Computed values

- RbO4Br (#62), (100)-oriented surface, slab thickness = 9.4 Å: hybrid DFT (HSE06) E_vac − E_VBM 8.3 eV
- ordered In0.25Al0.75P0.5As0.5 (#160), (11-20)-oriented surface, slab thickness = 10.0 Å: vdW-DF3-opt1 E_vac − E_VBM 5.5 eV
- Sr2HfBiO6 (#14), (010)-oriented surface, slab thickness = 11.9 Å: r²SCAN+rVV10 E_vac − E_VBM 5.4 eV
- Mg2C3 (Pnnm), (001) surface, 7.4 Å film: hybrid DFT (HSE06) E_vac − E_VBM 4.1 eV
- AlSe (#186), two-dimensional crystal, 2L: r²SCAN+D3(BJ) E_vac − E_VBM 5.8 eV
- Li5CuO4 (#2), (100)-oriented surface, slab thickness = 13.2 Å: hybrid DFT (HSE06) E_vac − E_VBM 5.4 eV
- SrO3 (#41), (100)-oriented surface, slab thickness = 8.8 Å: HSE12 E_vac − E_VBM 5.5 eV
- SnTeS4, Ta_Sn defect in a sheet, 1 in every 12 substituted: rMS-RPBEl E_vac − E_VBM 5.4 eV